## CaF2 (Fm-3m, No. 225), nitrogen-on-fluorine substitution
r2SCAN with HSE06 band edges results
remark: the host's gap may be too narrow
trap level Et − Ev (−/2−): 7.23 eV
trap depth Ec − Et (−/2−): 2.22 eV

## gas-phase GaH⁺ production via e⁻ + GaH(AsH3) → GaH⁺ + AsH3 + 2e⁻
ωB97M-V//ωB97X-D3(BJ) results
remark: not checked against measurements
0 K thermochemical threshold energy: 8.60 eV

## selenium-doped InAs (F-43m) with a dopant concentration of 6.6×10²⁰ atoms/cm³ (3.7% of the arsenic replaced), neutral dopants in a periodic supercell, lattice constants fixed at the undoped r2SCAN+rVV10 values, without SOC
TASK on r2SCAN geometries results
remark: the same calculation in HSE06 missed its lab check; the sampled k-points may miss some valleys
upward shift of the absorption onset energy (pristine host, same electron density, uniform neutralising background): 1.383 eV
electron effective mass from the plasma frequency (undoped host in jellium, same n): 0.263 m₀
unscreened plasma energy ħω_p of the undoped host at the same electron density in jellium: 1.86 eV

## 3-layer MoS2 slab with the stacking sequence AbA-CaC-AbA, registry given bottom first, anions in caps, applied Ez = D/ε0 with z pointing up, frozen ions, vacuum potential offset is upper side minus lower side, applied ramp subtracted
rev-vdW-DF2 results
remark: not checked against measurements
potential step under an external out-of-plane electric field of -2 V/nm: -3137.4 mV
potential step under an external out-of-plane electric field of -1 V/nm: -1568.7 mV
potential step under an external out-of-plane electric field of -0.4 V/nm: -627.5 mV
potential step under an external out-of-plane electric field of 0 V/nm: 0.0 mV
potential step under an external out-of-plane electric field of 0.4 V/nm: 627.5 mV
potential step under an external out-of-plane electric field of 1 V/nm: 1568.6 mV

## a-SiO2 with 4.1 F/nm², ligand transfer F* + HCl → Cl* + HF, which hands Cl to a top Si atom (originally bonded to 3 O and 1 F), lateral cell area of 1.45 nm²
r2SCAN+rVV10 results
remark: one patch of a glass that a learned potential made
equilibrium length of the newly formed Cl-Si bond in the optimized product structure: 2.01 Å

## gaseous SiCl2(OtBu)⁺, singlet, cation of: (tert-butoxo)dichlorosilicon
ωB97X-D3(BJ) results
zero-point vibrational energy (ZPVE): 3.579 eV

## gaseous TeS2⁻, doublet, anion of: tellurium disulfide
ωB97X-D3(BJ) results
Hirshfeld charge of the tellurium atom: 0.06 e
Hirshfeld net atomic charge on each sulfur: -0.53 e
Hirshfeld spin on Te: 0.50
Hirshfeld spin population per S atom: 0.25

## isolated neutral Na–Rh atom pair, collision: head-on, energy: CM frame, electronic state: lowest found
scalar-relativistic LDA results
remark: not checked against measurements
apsis of the collision at 1000 eV: 0.4938 Å
apsis of the collision at 3000 eV: 0.326 Å

## HNEtMe adsorbed on bare Ir(111), molecular adsorption, coverage 0.98 nm⁻²
r2SCAN+rVV10 results
remark: this method missed its lab check
adsorption energy (negative if bound): -1.75 eV

## bare Mo(110), surface Mo atom (bonded to H and 10 Mo, and to C of the adsorbate; level with the adsorbate-free surface's top heavy atom; one of 3 alike) beside intact adsorbed (2,4-dimethylpentadienyl)(ethylcyclopentadienyl)ruthenium, coverage 0.89 per nm²
RPBE ΔSCF on r2SCAN+rVV10 geometries results
remark: its lab check passed, but had no case like this; partly dissociated, with a bond stretched by over 18%
molybdenum 3d5/2 electron binding energy below the Fermi level after calibration against a single experimental peak: 227.67 eV
binding energy offset of the molybdenum 3d5/2 photoemission peak from the substrate's own peak: -0.22 eV

## bare tungsten(110), reaction Mo(CO)6 → Mo(CO)5* + CO* at a full inhibitor layer of 1,3-dimethylimidazol-2-ylidene (bound by IMe → C5H7N2* + ½ H2; 3.4 per nm²), lateral cell area: 1.48 nm²
r2SCAN+rVV10 results
remark: not checked against measurements; other bonds change too
ΔE_rxn (separated reactants → adsorbed products): -2.96 eV

## beta-Si3N4, complex formed by an interstitial hydrogen atom and a carbon-on-silicon substitution, spin-polarized, total moment 0 μB at charge state +1 and 1 μB at charge state 0
HISS results
remark: one charge is never the lowest (negative U); such values missed their lab check
vertical emission energy for radiative capture of an electron by the defect in charge state +1: 2.18 eV
optical ionization energy (vertical) for electron detrapping from charge 0: 4.55 eV
vertical emission energy for radiative hole capture at charge state 0: 2.07 eV
vertical optical transition energy for hole ionization at q = +1: 4.45 eV

## amorphous indium gallium zinc oxide with an atomic ratio of In:Ga:Zn = 3:2:1, O atom (bonded to 3 In and 1 Zn; 3.95 Å from the defect) at an O vacancy holding two H (charge +2; as one H on metal and a hydroxyl; the missing O was bonded to 2 In, 1 Ga and 1 Zn; nearest metals Ga at 1.9 Å, Zn at 2.4 Å, In at 2.7 Å, In at 3.0 Å and In at 3.7 Å)
DFT-r2SCAN results
remark: such values missed their lab check; a learned potential made the glass
oxygen-17 quadrupolar coupling C_Q: 1.72 MHz
ηQ: 0.56

## bare Ru(0001), reaction [C4H9S]* + Hf(OiPr)4 → OiPr* + [C4H9S]Hf(OiPr)3 (Hf(OiPr)4 = tetraisopropoxohafnium) at a full inhibitor layer of butanethiol (bound by BuSH → C4H9S* + ½ H2; 5.7 per nm²), 1.57 nm² cell
r2SCAN+rVV10 results
remark: not checked against measurements; a structure isn't fully relaxed; a surface atom is drawn up, over an unknown barrier; an inhibitor lifts off the surface, over an unknown barrier; from a constrained structure, not a true saddle
ETS − E(separated reactants): 6.21 eV
activation energy from the adsorbed state: 7.06 eV

## the gas-phase dissociation HNCO⁻ → HNC + O⁻, parent molecule: isocyanic acid
ωB97M-V//ωB97X-D3(BJ) results
remark: not checked against measurements; the ion is at best metastable
0 K dissociation energy: 3.76 eV

## gas-phase dissociative electron attachment e⁻ + C6H5F → C6H4F (SMILES Fc1[c]cccc1) + H⁻, parent molecule: fluorobenzene
CCSD(T)//ωB97X-D3(BJ) results
remark: not checked against measurements
0 K thermochemical threshold energy: 4.19 eV

## tetragonal (P42/nmc) Hf0.5Zr0.5O2 with Zn on 3.12% of the cation sites and compensating vacancies on 1.56% of the O sites, clamped to the polar phase's (111) plane at -2% biaxial strain, in its own lowest orientation, one quasi-random Zr16Hf15ZnO63 cell
r2SCAN+rVV10 results
remark: the tetragonal cell is distorted, and is tetragonal only on average
cell volume normalized per cation site: 33.54 Å3
(σxx + σyy)/2 with z along the plane normal, tensile positive: -1.3 GPa

## clean Cu2O(111), ordered monolayer of the carboxylic acid C3H6O2 (R-COOH → RCOO* + H*, R = ethyl, H* on a surface anion), Γ = 3.23 molecules nm⁻², 1/cell
rev-vdW-DF2 results
remark: this kind of calculation missed its lab check; a non-stoichiometric surface may be more stable; protons moved, so the layer isn't quite the equation's product; includes a rearrangement of the surface
monolayer thickness d between the uppermost atoms of the uncoated substrate and of the molecules, neglecting H: 3.6 Å

## doubly H-occupied O vacancy in amorphous indium gallium zinc oxide (In:Ga:Zn = 1:4:1), 7 electron-trapping sites sampled, Fermi level at the CBM
HSE06 (relaxed in HSE06) results
remark: a learned potential made the glass; not checked against measurements
proportion of sites with a stable charge of +2: 57 %
proportion of sites with a stable charge of 0: 43 %

## amorphous Ga-Zn oxide (Ga:Zn = 1:1), O atom (bonded to 2 Ga and 1 Zn; 3.46 Å from the defect) at interstitial H (charge -1; as H on metal; nearest metals Zn at 1.7 Å, Zn at 1.9 Å, Zn at 2.3 Å, Zn at 2.8 Å and Zn at 3.0 Å)
LAK on r2SCAN geometries results
remark: such values missed their lab check; a learned potential made the glass; usually not the lowest form at this charge; includes a lasting rearrangement of the glass
oxygen-17 quadrupolar coupling C_Q: -4.76 MHz

## interstitial O near the interfaces of the HfO2/SiO2 stack on Si(110), 0.7 Å into the amorphous SiO2 from interface 3, the second interface of SiO2 with HfO2, bonded to 1 Hf + 1 O at charge 0, bonded to 3 Hf at charge -2
DFT-HSE06 results
remark: one site in one model; a lower state of another sort isn't counted; the defect moves or rebonds away from this site; its depth differs with its charge; this method missed its lab check
effective electron correlation energy, U_eff, of the defect in charge state -1: -0.32 eV

## bare Ge(100), with buckled dimers (p(2×2)), surface Ge atom (bonded to 3 Ge, and to Cl of the adsorbate; 0.5 Å below the adsorbate-free surface's top heavy atom) beside reacted ClF3 (split into Cl (on Ge) and 3 × F (on Ge)), coverage 0.78 per nm²
r2SCAN on r2SCAN+rVV10 geometries results
remark: other products may be lower
ground-state q_Bader(Ge): 0.47 e
Q_Bader of Ge (final state, incl. core-hole charge): 0.21 e

## amorphous In-Ga oxide (In:Ga = 1:1), Ga atom (bonded to 5 O at 1.87 to 2.06 Å), defect-free, quenched sample 1
DFT-r2SCAN results
remark: such values missed their lab check; a learned potential made the glass
⁷¹Ga C_Q: 13.9 MHz
ηQ: 0.57

## H atom loss from gaseous TiH2 to form TiH
PBE0-D3(BJ)//ωB97X-D3(BJ) results
remark: not checked against measurements
ΔE_diss(0 K): 2.54 eV

## a-InGaZnO4 (cooling rate 3 K/ps), O atom (bonded to 1 In and 3 Ga; 3.68 Å from the defect) at an O vacancy holding two H (charge +2; as one H on metal and a hydroxyl; the missing O was bonded to 3 In and 1 Zn; nearest metals In at 2.1 Å, In at 2.1 Å, In at 2.6 Å, Zn at 2.7 Å and Ga at 3.2 Å)
DFT-r2SCAN results
remark: such values missed their lab check; a learned potential made the glass
oxygen-17 quadrupolar coupling C_Q: -2.70 MHz
ηQ: 0.42

## electron-impact cracking of AlHF gas to AlH⁺ + F + 2e⁻
PBE0-D3(BJ)//ωB97X-D3(BJ) results
remark: not checked against measurements
0 K thermochemical threshold energy: 13.39 eV

## monoclinic ZrO2 (P21/c, No. 14), silver-on-zirconium substitution
DFT-HSE06 results
remark: less sure for a partly filled d or f shell; a charge may not be stable; the host's gap may be too narrow
trap level Et − Ev (+/0): 0.69 eV
donor ionization energy (+/0): 4.58 eV
acceptor ionization energy (0/−): 0.81 eV
trap depth Ec − Et (0/−): 4.46 eV

## amorphous indium gallium zinc oxide with an atomic ratio of In:Ga:Zn = 2:1:2, H atom (of a hydroxyl; nearest O at 0.968 and 2.36 Å; its O has Zn at 1.96 Å (which has 4 O), Zn at 2.28 Å (5 O), In at 2.53 Å (6 O)) at interstitial H (charge -1; as a hydroxyl; nearest metals Zn at 2.5 Å, In at 2.6 Å, Ga at 2.6 Å, Zn at 2.6 Å and Zn at 2.7 Å)
DFT-r2SCAN results
remark: such values missed their lab check, which had only other elements; a learned potential made the glass; it may ionize in a larger cell; metals trap two of the electrons, and in HSE06 such forms are almost never as stable as charge +1
²H quadrupole coupling constant C_Q: 0.294 MHz
ηQ: 0.03

## amorphous indium gallium zinc oxide with an atomic ratio of In:Ga:Zn = 5:1:6, H atom (neighbours Ga at 1.63 Å (which has 3 O), Zn at 1.72 Å (3 O); nearest O at 2.67 and 2.69 Å) at an O vacancy holding one H (charge +1; as H on metal; the missing O was bonded to 1 In, 1 Ga and 1 Zn; nearest metals Zn at 1.8 Å, Ga at 2.0 Å, In at 2.7 Å, Zn at 3.3 Å and Zn at 3.4 Å)
HSE06 on r2SCAN geometries results
remark: such values missed their lab check, which had only other elements; a learned potential made the glass
²H quadrupole coupling constant C_Q: 0.082 MHz
ηQ: 0.23

## the reaction AlH(CH3)2* + TiF4* → AlH(CH3)2F* + TiF3* on Al-terminated Al3Ti(110)
harmonic transition-state theory on optB88-vdW//rev-vdW-DF2 results
remark: the same calculation in rev-vdW-DF2 missed its lab check on barriers
common logarithm of the rate constant of the forward reaction in s⁻¹ per site, at 200 °C and unit coverages: 6.0
common logarithm of the rate constant of the forward reaction in s⁻¹ per site, at 300 °C and unit coverages: 7.3
common logarithm of the rate constant of the forward reaction in s⁻¹ per site, at 400 °C and unit coverages: 8.3
common logarithm of the rate constant of the back reaction in s⁻¹ per site, at 300 °C and unit coverages: 9.2

## Si–N bond cleavage in Si(CH3)(NH2)2-NHSiH3 (a cluster model of SiCN) by H3PO4 in aqueous solution, associative pathway, 3 additional explicit waters, etchant concentration 1 mol/L
ωB97M-V/SMD//B3LYP-D4 results
remark: this method missed its lab check
ΔGRC relative to isolated reactants (T = 25 °C): -13.9 kJ mol⁻¹
first transition-state free energy referenced to the reactants at infinite separation (silicon–oxygen bond formation, 25 °C): 8.2 kJ mol⁻¹
G_rel of the 1st intermediate (adduct, T = 25 °C, referenced to separated reactants): -31.3 kJ mol⁻¹
relative Gibbs energy of TS2 (2 H transfers, 25 °C, separated reactants = 0): -20.3 kJ mol⁻¹
relative free energy at 25 °C of the adduct formed as the second intermediate, with the sum of the isolated reactants set to zero: -63.1 kJ mol⁻¹
free energy of the third transition state (2 hydrogen transfers) relative to the isolated reactants at 25 °C: -0.5 kJ mol⁻¹

## gas-phase reaction WOI2 → WI2 + O
a collision-limit estimate on r2SCAN-D4//PBE0-D3(BJ) with Lindemann falloff results
remark: not checked against measurements
log10 of the upper limit to the rate constant in s⁻¹ at 300 °C in 100 Pa of N2: -52.7